DFT results

When the reaction HCOOH* → COOH* + H* on Ru(0001) precovered with 9.8 O per nm² (1.02 nm² cell) is calculated with RPBE//rev-vdW-DF2 (remark: the barrier may be too high, as the path starts above the reactants' lowest state; any barrier to entering the layer is left out), the transition-state energy relative to the gas-phase reactant is 1.15 eV.
When the reaction Ir(acac)3* → Ir(CH3C(O)CC(CH3)O)(acac)2* + H* on Ir(111) precovered with 15.5 Zn per nm² (1.61 nm² cell, acac: acetylacetonate) is calculated with RPBE//rev-vdW-DF2 (remark: the barrier may be too high, as the path starts above the reactants' lowest state), the transition-state energy relative to the gas-phase reactant is 4.87 eV.